- InAlSe2Te [Cm, No. 8], 2D slab, 2 layers: PBE+D3(BJ) nearest-neighbor distance averaged over all atoms 2.621 Å, thickness d from the bottommost to the topmost atom 16.23 Å, mean spacing of neighbouring layers 9.640 Å
- YAl3N4(11-20) surface [P3m1, No. 156], 8.2 Å film: PBE nearest-neighbor distance averaged over all atoms 1.909 Å, film thickness (nucleus to nucleus) 7.481 Å, minimum atomic pair distance r_min 1.800 Å
- HfWCo2Si2(010) surface [Pmc21, No. 26], 21.2 Å film: PBE nearest-neighbor distance averaged over all atoms 2.396 Å, film thickness (nucleus to nucleus) 19.98 Å, minimum atomic pair distance r_min 2.259 Å
- VSnS4 [C2/m, No. 12], 2D slab, 1 layer: PBE+D3(BJ) nearest-neighbor distance averaged over all atoms 2.415 Å, thickness d from the bottommost to the topmost atom 2.896 Å, lattice constant a 3.427 Å, lattice parameter b 6.226 Å
- beta-Sn(110) surface [I41/amd, No. 141], 16.5 Å film: PBEsol nearest-neighbor distance averaged over all atoms 2.991 Å, film thickness (nucleus to nucleus) 14.43 Å, minimum atomic pair distance r_min 2.964 Å
- 1T-TiTe2 [P-3m1, No. 164], 2D slab, 4 layers: PBE+D3(BJ) nearest-neighbor distance averaged over all atoms 2.750 Å, thickness d from the bottommost to the topmost atom 22.77 Å, mean spacing of neighbouring layers 6.421 Å
- Li2SbNbO6(11-20) surface [R-3, No. 148], 7.8 Å film: PBE nearest-neighbor distance averaged over all atoms 1.926 Å, film thickness (nucleus to nucleus) 7.109 Å, minimum atomic pair distance r_min 1.771 Å
- NaAlSi, thin (100)-oriented layer, about 8 Å thick, with Mg for the outermost Al: PBEsol nearest-neighbor distance averaged over all atoms 2.710 Å, thickness d from the bottommost to the topmost atom 6.647 Å, substituent–host nearest-neighbor distance in the film 2.598 Å